Within rev-vdW-DF2, NbF<sub>5</sub> adsorbed on a silicon-terminated NbSi<sub>2</sub>(10-12) slab precovered with 16.9 niobium atoms per nm² (1.53 nm² of surface per periodic cell) (remark: the surface itself rearranges; an adsorbed state may be short-lived; it may split as it lands; the layer has a lower arrangement that the search missed; the layer is metastable) is found to have a shortest bond between an Nb atom of the adsorbate and an Nb atom of the surface of 2.58 Å, a d<sub>min</sub>(F–Nb), adsorbate F to surface Nb of 2.08 Å and a max. Nb-F bond length (adsorbate) of 2.19 Å.